compound  space group  case  method  result
wurtzite gallium(III) nitride  #186  +1% uniaxial strain along [1-100]  Stillinger-Weber (force field)  energy relative to the unstrained cell 1.008 meV/atom; uniaxial stress, positive in tension 2.817 GPa
Hf2ZrTiN4  #10  -1% biaxial strain in the (001) plane  PET-OMat-S (machine-learned potential)  energy relative to the unstrained cell 2.931 meV/atom; mean in-plane stress, positive in tension -4.183 GPa
CoNiCu2  Pmm2  -1% uniaxial strain along [100]  EAM (force field)  energy relative to the unstrained cell 0.684 meV/atom; uniaxial stress, positive in tension -1.963 GPa
zinc-blende hafnium monocarbide  #216  +2.4% uniaxial strain along [111]  PW91  energy relative to the unstrained cell 4.758 meV/atom; uniaxial stress, positive in tension 4.166 GPa
InGaAl2O6  Cm  +1.5% uniaxial strain along [001], other dimensions held  LDA  energy relative to the unstrained cell 2.064 meV/atom; uniaxial stress, positive in tension 4.821 GPa
ordered W0.25Mo0.75  #10  +1.5% biaxial strain in the (001) plane  PET-MAD-S 1.6 (machine-learned potential)  energy relative to the unstrained cell 7.965 meV/atom; mean in-plane stress, positive in tension 5.272 GPa
In6SbAs5  #156  -1% uniaxial strain along [0001]  PBEsol  energy relative to the unstrained cell 0.853 meV/atom; uniaxial stress, positive in tension -0.839 GPa
In2GaAlSb4  #115  +2% uniaxial strain along [001]  PBE+D3(BJ)  energy relative to the unstrained cell 1.747 meV/atom; uniaxial stress, positive in tension 0.901 GPa
Pb7SeTe6  #12  +1.6% biaxial strain in the (001) plane, other dimensions held  GFN1-xTB (tight binding)  energy relative to the unstrained cell 9.909 meV/atom; mean in-plane stress, positive in tension 3.252 GPa
SnSSe  #164  -2.4% biaxial strain in the (0001) plane  vdW-DF-cx  energy relative to the unstrained cell 11.42 meV/atom; mean in-plane stress, positive in tension -3.184 GPa
ordered Sn0.5Si0.5O2  #65  -0.8% biaxial strain in the (100) plane  rigid-ion Morse (force field)  energy relative to the unstrained cell 1.706 meV/atom; mean in-plane stress, positive in tension -3.423 GPa
NaCl-type tin(II) selenide  -  -0.75% uniaxial strain along [001]  r2SCAN  energy relative to the unstrained cell 0.661 meV/atom; uniaxial stress, positive in tension -1.050 GPa
ReB4 (rhenium tetraboride)  #71  +1.5% biaxial strain in the (010) plane  MACE-MPA-0 (machine-learned potential)  energy relative to the unstrained cell 7.199 meV/atom; mean in-plane stress, positive in tension 9.040 GPa
Mg2Cd2Se3Te  #8  +2.4% biaxial strain in the (001) plane, other dimensions held  PET-OMat-S (machine-learned potential)  energy relative to the unstrained cell 9.666 meV/atom; mean in-plane stress, positive in tension 2.040 GPa
24R-SiC  R3m  +2.4% uniaxial strain along [1-100]  PET-OMAD-S+D3(BJ) (machine-learned potential)  energy relative to the unstrained cell 8.090 meV/atom; uniaxial stress, positive in tension 10.50 GPa
Nb2CrSe4  C2/m  +2% uniaxial strain along [100], other dimensions held  SevenNet-0 (machine-learned potential)  energy relative to the unstrained cell 2.530 meV/atom; uniaxial stress, positive in tension 2.137 GPa
Tl2Ba2CuO6 (Tl2201)  #139  +0.75% biaxial strain in the (100) plane  MACE-MPA-0 (machine-learned potential)  energy relative to the unstrained cell 0.745 meV/atom; mean in-plane stress, positive in tension 0.946 GPa
Ga3Al3P5As  P3m1  +0.5% biaxial strain in the (0001) plane  PET-OMat-S+D3(BJ) (machine-learned potential)  energy relative to the unstrained cell 0.645 meV/atom; mean in-plane stress, positive in tension 0.963 GPa
K2TaNbO6  #160  -3% biaxial strain in the (11-20) plane  LDA  energy relative to the unstrained cell 31.66 meV/atom; mean in-plane stress, positive in tension -13.99 GPa
MoSSe  -  free-standing 2D crystal, +3.6% uniaxial strain along a shortest lattice vector, other dimensions held  PET-OMAD-S (machine-learned potential)  energy relative to the unstrained cell 13.89 meV/atom; uniaxial stress, positive in tension 4.071 N/m
PtSSe  -  free-standing 2D crystal, -1.5% biaxial strain in its plane  r2SCAN  energy relative to the unstrained cell 6.204 meV/atom; mean in-plane stress, positive in tension -1.753 N/m
MgCd2HgTe4  Pm  -2.25% uniaxial strain along [010], other dimensions held  SevenNet-0+D3(BJ) (machine-learned potential)  energy relative to the unstrained cell 2.860 meV/atom; uniaxial stress, positive in tension -1.142 GPa
ferruccite (NaBF4)  Cmcm  +1% biaxial strain in the (100) plane, other dimensions held  SevenNet-0+D3(BJ) (machine-learned potential)  energy relative to the unstrained cell 0.548 meV/atom; mean in-plane stress, positive in tension 0.713 GPa
WIrO6  P4/mmm  -1% biaxial strain in the (100) plane  PET-MAD-S 1.6 (machine-learned potential)  energy relative to the unstrained cell 3.493 meV/atom; mean in-plane stress, positive in tension -4.198 GPa
ordered MgTe0.25Se0.75  #160  -3% biaxial strain in the (0001) plane, other dimensions held  RPBE  energy relative to the unstrained cell 16.29 meV/atom; mean in-plane stress, positive in tension -3.096 GPa
ordered Mg0.75Zn0.25O  #123  -1.5% uniaxial strain along [001]  PBEsol  energy relative to the unstrained cell 1.692 meV/atom; uniaxial stress, positive in tension -3.768 GPa
ScInN2  C2/m  +3.38% shear strain between [100] and [010]  PET-MAD-S 1.6 (machine-learned potential)  energy relative to the unstrained cell 4.143 meV/atom; shear stress 3.356 GPa
CrAsSe4  -  free-standing 2D crystal, +3% biaxial strain in its plane  SevenNet-0 (machine-learned potential)  energy relative to the unstrained cell 9.260 meV/atom; mean in-plane stress, positive in tension 1.230 N/m
ordered Na0.5Li0.5S  #156  -1.5% biaxial strain in the (0001) plane  PET-OMat-S (machine-learned potential)  energy relative to the unstrained cell 2.468 meV/atom; mean in-plane stress, positive in tension -1.380 GPa
LaYScAlO6  #146  +0.8% biaxial strain in the (10-10) plane  PBE  energy relative to the unstrained cell 1.165 meV/atom; mean in-plane stress, positive in tension 2.164 GPa
HfPtSi2  Pmn21  +1.5% biaxial strain in the (100) plane  PET-OMat-S (machine-learned potential)  energy relative to the unstrained cell 3.189 meV/atom; mean in-plane stress, positive in tension 2.207 GPa
Ge7Si9  Pm  +2.4% biaxial strain in the (010) plane, other dimensions held  Tersoff (force field)  energy relative to the unstrained cell 15.55 meV/atom; mean in-plane stress, positive in tension 4.662 GPa